A two-dimensional (2D) nanosheet of WMoS<sub>3</sub>Se (Pm) (2 layers) was studied in LDA (remark: doubtful), where its ionization potential (IP) equals 5.76 eV.
PtNiSi<sub>2</sub> (P4mm) was studied in PBEsol, where its near-Fermi-level density of states (DOS, window half-width ≈ 0.4 eV) equals 0.283 states/eV per atom.
Ga<sub>2</sub>AlInO<sub>6</sub> (R3) was studied in GW (G0W0 from PBE), where its theoretical band gap E<sub>g</sub> equals 4.43 eV.
Sr<sub>2</sub>Ca<sub>2</sub>SnGe (Pmn2<sub>1</sub>) was studied in RPBE+D3, where its reciprocal of the direction-averaged inverse hole effective mass equals 0.372 m_e.
A two-dimensional (2D) nanosheet of P-AuBr (3 layers) was studied in PBE+D3(BJ), where its average electron effective mass equals 0.65 m_e.
P replacing Si (P<sub>Si</sub>) (site 2 of 7) in GeSi<sub>11</sub> (Pmm2) (1 in 22) was studied in r2SCAN, where its a equals 3.851 Å, its length of lattice vector b equals 11.61 Å, its lattice parameter c equals 5.391 Å, its doped-site bond distance d<sub>avg</sub>, averaged over the 4 nearest neighbours equals 2.343 Å and its per-atom volume change ΔV/V<sub>0</sub> equals -1.087 %.
Within PBE, a neutral Sc monovacancy (V<sub>Sc</sub>) in ScAgO<sub>2</sub> (P6<sub>3</sub>/mmc) (32-atom cell) is found to have a total magnetic moment per cell of 2.972 μ_B and a largest single-site spin moment (m<sub>max</sub>) of 0.313 μ_B.
Within r2SCAN, CsRbMnHgF<sub>6</sub> (F-43m) (remark: doubtful: it includes the strain energy of another functional's geometry) is found to have a Rb<sub>2</sub>MnHgF<sub>6</sub>–Cs<sub>2</sub>MnHgF<sub>6</sub> mixing energy (Fm-3m endmembers as reference) of 1.650 meV per atom.